Calculations on As on Ge's site at the 90° Shockley partial in Ge (Fd-3m) (Burgers vector 1/6⟨112⟩, line along ⟨110⟩, glide plane (111), core structure: glide set, with the double-period reconstruction, one defect per 16.1 Å of line) with r2SCAN meta-GGA (remark: this method missed its lab check in Si) yield a defect–dislocation binding energy at EF = EV + 0.02 eV, positive for attraction of 0.22 eV and a defect–dislocation binding energy at EF = EV + 0.24 eV, positive for attraction of 0.22 eV. With HSE06 ΔSCF on r²SCAN geometries, we obtain for a nearest-neighbor W(Hf)–V(Hf) pair in monoclinic HfO2 (P21/c) (charge -2, atom: W with 7 O at 1.77 to 2.29 Å, part of the defect) (remark: such values missed their lab check, which had only other elements) a W 4f core-level shift with respect to W_Hf in the +2 charge state of -1.15 eV. Calculations on gaseous AlCl2(SMe) (name: dichloro(methanethiolato)aluminium) with ωB97X-D3(BJ) yield a zero-point energy EZP of 1.175 eV, a harmonic wavenumber of the lowest-frequency vibration of 50 1/cm and a highest harmonic vibrational frequency of 3191 1/cm. With ωB97M-V//ωB97X-D3(BJ), we obtain for gaseous Ni(CH2CHCH2)Cl a GS spin multiplicity of 1. With r2SCAN meta-GGA, we obtain for La-doped tetragonal (P42/nmc) HfO2 with La on 12.5% of cation sites and compensating vacancies on 3.12% of O sites (film constrained in plane to the (001) net of the polar phase, biaxially strained by -2%, own lowest-energy orientation, alloy modeled by one Hf28La4O62 SQS) (remark: not checked against measurements; the tetragonal cell is distorted, and is tetragonal only on average) a shortest pseudocubic lattice parameter of 5.005 Å, a pseudocubic lattice parameter bpc, with apc ≤ bpc ≤ cpc of 5.184 Å and a longest pseudocubic lattice constant of 5.282 Å. Calculations on wurtzite-type AlN with boron substituted on 4.17% of the cation sites ((0001) film, biaxial strain ε = -1%, one Al46B2N48 quasirandom cell, no domain walls) with r2SCAN meta-GGA (remark: the same calculation in r2SCAN+rVV10 missed its lab check) yield a clamped-film piezoelectric coefficient d33,f along the film normal of 2.92 pm/V. With r²SCAN+rVV10, we obtain for the reaction N-AlMe2* + NH3 → N-AlMe(NH2)* + CH4 (co-reactant's ligand exchange; following N-H* + AlMe3 → N-AlMe2* + CH4; the grafted Al is bonded to one N and one NH2 of the surface) on AlN(10-10), with one NH2 on each top Al and one H on each top N (0.93 nm² cell) (remark: not checked against measurements) a reactant adsorption energy (negative if bound) of -0.39 eV, an energy of the separated products relative to the separated reactants of -0.51 eV, a reaction energy from separated reactants to separated products, best site found of -1.16 eV, an E_rxn with the gaseous product still adsorbed, relative to the separated reactants of -0.73 eV and a desorption energy of the volatile product of 0.22 eV. With r²SCAN molecular dynamics, we obtain for a recoiling Si atom in Si (Fd-3m) (PKA coordinated by 4 Si, 144-atom supercell, 0 K, recoil direction [1 0.31 -0.38], 56° from the direction to a bonded neighbor, impact parameter 0.2 Å with the Si atom 4.5 Å ahead, single trajectory, PKA energy 17.2 eV) a t(E_pot,max) of 102.8 fs, a PKA displacement at the potential energy maximum of 3.32 Å and a minimum Si–Si pair separation r_min attained in the simulation box of 1.80 Å. With LAK on r²SCAN geometries, we obtain for a Zn atom (bonded to 4 O; 3.62 Å from the defect) at an O vacancy holding one H (charge +1; as H on metal; the missing O was bonded to 2 Ga and 1 Zn; nearest metals Ga at 1.8 Å, Zn at 2.0 Å, Ga at 2.7 Å, Zn at 3.1 Å and Zn at 3.6 Å) in amorphous InGaZnO4 with a low mass density of 5.24 g cm⁻³ (remark: such values missed their lab check; a learned potential made the glass) an electric quadrupole interaction constant C_Q(⁶⁷Zn) of 33.0 MHz. With ωB97M-V//ωB97X-D3(BJ), we obtain for the gas-phase reaction WCl5 + SiF(OH)(OSiH3)2 → W(OSiF(OSiH3)2)Cl4 + HCl (second reactant: a molecular model of a silanol beside a fluoride; surface modeled: silica) (remark: not checked against measurements; strong spin-orbit coupling is left out) an enthalpy of activation at 298 K (doublet pathway, from separated reactants) of -13.2 kJ mol⁻¹. Calculations on the bcc W(110)/Os2Al3-type Ru2Al3(110) interface (stacking from bottom to top, 13:3 coincidence cell, strain ≤ 2%, close-packed rows rotated by 1° from one crystal to the next) with r2SCAN meta-GGA (remark: this method missed its lab check; an idealized interface) yield a work of adhesion between the lower W and the upper Ru2Al3 of 4.46 J m-2. Calculations on cyclo[CH2CH2CHCHCH](ads) on Co(0001) with rev-vdW-DF2 (remark: this method missed its lab check) yield a formation energy with CH4(g) and H2(g) as reference states of 4.12 eV. With r2SCAN meta-GGA, we obtain for wurtzite-type Al0.75Sc0.25N with yttrium substituted on 8.33% of the cation sites ((0001) film, in-plane biaxial strain 0%, a single quasi-random Al32Sc12Y4N48 configuration) (remark: the same calculation in r2SCAN+rVV10 missed its lab check) a kt² of 16.7 %. With harmonic transition-state theory on optB88-vdW//rev-vdW-DF2, we obtain for *Mo(NH)(CO)2 → *Mo(NH)(CO) + *CO on β-Mo2N(001) (Mo/N-terminated) (remark: the same calculation in rev-vdW-DF2 missed its lab check on barriers) a log10 kf(200 °C) in s⁻¹ of 7.1, a log10 kf(300 °C) in s⁻¹ of 8.0, a log10 kf(400 °C) in s⁻¹ of 8.7 and a log₁₀(k_−1/s⁻¹), reverse step, per site with θ = 1 for each reacting adsorbate, T = 300 °C of 8.1. With ωB97M(2)//PBE0-D3(BJ), we obtain for the gas-phase reaction PH2Me → PH + CH4 (remark: not checked against measurements; the program warned about an electronic state; the products need a change of spin) a one-step enthalpy of the transition state relative to the reactants at 298 K of 261.6 kJ mol⁻¹. With HSE06 hybrid DFT, we obtain for interstitial W in CaF2 (Fm-3m) (remark: a lower state may be missing; a further charge may be stable; this method missed its lab check) a lowest value of q among the stable charge states of 0.00 e. Calculations on zinc blende Al0.75Sc0.25N doped with Ge on 12.5% of cation sites, charge-compensated by cation vacancies on 4.17% of cation sites (fully relaxed, single Al28Sc12Ge6N48 SQS) with HSE06 on r²SCAN+rVV10 geometries (remark: not checked against measurements) yield a valence band offset relative to the wurtzite phase (anion-aligned) of 0.26 eV and a lowest unoccupied level relative to that of the wurtzite phase, aligned at the anions of -0.67 eV. With optB88-vdW//r²SCAN+rVV10, we obtain for the reaction HfCp(OMe)3 → C8H13HfO3* + H* (by C-H scission; HfCp(OMe)3 = (cyclopentadienyl)trimethoxohafnium) at a full inhibitor layer of acetylacetone (enol) (bound by Hacac → C5H7O2* + ½ H2; 2.7 per nm²), less one molecule per cell, on bare W(110) (1.48 nm² cell) (remark: not checked against measurements; from a constrained structure, not a true saddle) an energy of the transition state with respect to the separated reactants of -0.66 eV, an energy barrier with respect to the adsorbed state of 1.22 eV and a TS energy on the inhibited surface relative to that on the uninhibited surface, each at its best site of 1.78 eV. Calculations on the reaction [C2H2N3]* + HfCp(NMe2)3 → NMe2* + [C2H2N3]Hf(C5H5)(NMe2)2 (HfCp(NMe2)3 = (cyclopentadienyl)tris(dimethylamido)hafnium) at a full inhibitor layer of 1,2,4-triazole (bound by triazole + NH2* → C2H2N3* + NH3; 3.4 per nm²) on amorphous Si3N4 with 4.3 NH2 and 4.3 NH per 100 Å² of surface (1.16 nm² supercell) with HSE06-D3(BJ)//r²SCAN+rVV10 (remark: not checked against measurements; its edge-sharing tetrahedra may be unusually reactive; one patch of a glass that a learned potential made; the slab has a lower form) yield a reaction energy to the adsorbed products, relative to the separated reactants of -1.84 eV. With r2SCAN meta-GGA, we obtain for an In atom (with a share of the trapped electrons; neighbours O at 2.09, 2.13, 2.24, 2.30 and 2.48 Å; nearest metal In at 2.82 Å; 5.06 Å from the defect) at interstitial H (charge -1; as a hydroxyl; nearest metals In at 2.4 Å, In at 2.6 Å, In at 2.6 Å, In at 2.9 Å and In at 3.0 Å) in non-crystalline In-Zn oxide of metal composition In:Zn = 5:1 (remark: such values missed their lab check, which had only other elements; a learned potential made the glass; it may ionize in a larger cell; metals trap two of the electrons, and in HSE06 such forms are almost never as stable as charge +1; includes a lasting rearrangement of the glass) a quadrupole coupling constant C_Q of ¹¹⁵In of 259 MHz and an electric field gradient asymmetry parameter of 0.72. With CCSD(T)//ωB97X-D3(BJ), we obtain for the gas-phase reaction ZnCl2 + HI → ZnClI + HCl (remark: the same calculation in ωB97M-V missed its lab check on activation energies; its basis overbinds saddles with such heavy atoms, so the barrier is probably too low) an enthalpy of the singlet transition state relative to the separated reactants at 298 K of 1.0 kJ mol⁻¹. With CCSD(T)//ωB97X-D3(BJ), we obtain for the gas-phase electron-impact dissociative ionization RuCl2 + e⁻ → Cl⁺ + RuCl + 2e⁻ (remark: not checked against measurements) a thermodynamic threshold (T = 0 K) of 16.95 eV. With r2SCAN meta-GGA, we obtain for an O atom (bonded to 2 In and 1 Ga at 1.85 to 2.13 Å) in amorphous In-Ga-Zn oxide (In:Ga:Zn = 3:1:2) (defect-free, quenched sample 4) (remark: such values missed their lab check; a learned potential made the glass) a nuclear quadrupole coupling constant C_Q of ¹⁷O of 4.18 MHz and an electric field gradient asymmetry parameter of 0.50. With rev-vdW-DF2//r²SCAN+rVV10, we obtain for the reaction O-H* + MoOCl4 → O-MoCl4(OH)* on TiN(111) covered by a complete O layer continuing the N sublattice, with H on one third of the O atoms (0.93 nm² supercell) (remark: r2SCAN+rVV10 missed its lab check on barriers) an energy of the transition state with respect to the separated reactants of -0.87 eV. Calculations on Ru at an W site in a-WSi2 (averaged over sites) with RPBE on r²SCAN geometries (remark: not checked against measurements; a learned potential made the glass) yield an E_sub with μ_Ru and μ_W set to the bulk elements of -0.77 eV. Calculations on the initial uptake of tricarbonyl(2,3-dimethylbutadiene)ruthenium after the inhibitor butanal (100 Pa; a full layer wherever it stays) on bare Ru(0001) against SiOCH (modelled by methylated amorphous SiO2 with 2.8 Si-CH3 and 1.4 OH per nm²) (P_prec = 10 Pa) with transition-state theory on r²SCAN+rVV10 (no better than guessing on published processes) (remark: this method missed its lab check on sticking probabilities; first steps on ideal surfaces, not a film's selectivity; one patch of a glass that a learned potential made; the slab may have a lower form; this approach missed its lab check on selectivity; uptake on Ru(0001) may be too high; uptake on SiOCH may be too low) yield a log10 of the ratio of the uptake rate on Ru(0001) to that on SiOCH at 150 °C of -2.1. With r2SCAN meta-GGA, we obtain for the recoil ejection of CH from the surface of diamond(111), with one H on each top C atom (recoil group: whole CH, direction: outward normal, C-C bonds to surface: 3, depth of group's C below highest atom: 1.10 Å, cell: 0.88 nm², temperature: 0 K) (remark: this method missed its lab check on differences between elements' cohesive energies) an unrelaxed binding energy of CH (cost of removal as a neutral unit, all atoms fixed) of 11.80 eV. With r²SCAN+rVV10 + transition-state theory with a kT/h prefactor, we obtain for a regular Hf-O bond near the interface of orthorhombic Hf0.5Zr0.5O2(100) on amorphous SiO2 (0.2 Å into the orthorhombic Hf0.5Zr0.5O2 from interface 1, total charge 0, reaction: among the atoms of Hf-O + H2O, a step that breaks Hf-O, O-Si and O-H and forms O-H) (remark: one path at one site in one model; a more direct path may be much lower; not checked against measurements) a log10 of the ZPE-corrected forward rate constant in s⁻¹ at 125 °C of 2.5, a log10 of the ZPE-corrected forward rate constant in s⁻¹ at 400 °C of 7.0, a log10(k_reverse [s⁻¹]) at 125 °C, incl. ZPE of 5.4 and a log10(k_reverse [s⁻¹]) at 400 °C, incl. ZPE of 8.7. Calculations on N on O's site next to a vacancy of Mg in MgO (Fm-3m) (charge -2, spin 1/2, about C4v symmetry, nucleus: N with 5 Mg at 2.09 to 2.10 Å, part of the defect and with the most spin) with HSE06 hybrid DFT yield a ¹⁴N principal hyperfine coupling constant (smallest in magnitude) of -16.1 MHz, a ¹⁴N HFC principal value Aii (second largest in magnitude) of -16.1 MHz, a largest-magnitude principal value of the ¹⁴N hyperfine tensor of 96.1 MHz and a core contribution to A_iso(¹⁴N) of -36.5 MHz. Calculations on the band of the Si-O stretch of OH bonded to Si (mixed with the motion of the slab's own bonds; the lower in wavenumber of 2 such; 5 modes per cell) on α-quartz SiO2(10-10) with 7.6 vicinal silanols per nm² (1.3 nm² cell) with DFT (PBEsol) yield an avg. bond length (stretching bonds) of 1.644 Å. Calculations on an O atom (bonded to 1 In and 3 Zn; 3.42 Å from the defect) at interstitial H (charge -1; as H on metal; nearest metals In at 1.9 Å, In at 2.0 Å, Zn at 3.1 Å, Zn at 3.3 Å and Zn at 3.5 Å) in amorphous 2:1:2 indium-gallium-zinc oxide with LAK on r²SCAN geometries (remark: such values missed their lab check; a learned potential made the glass; usually not the lowest form at this charge; includes a lasting rearrangement of the glass) yield a nuclear quadrupole coupling constant C_Q of ¹⁷O of -2.45 MHz. Calculations on the gas-phase dissociation SnMe3(SiH3)⁺ → SnMe3⁺ + SiH3 with ωB97M-V//ωB97X-D3(BJ) (remark: not checked against measurements) yield an energy change on dissociation at 0 K of 0.82 eV.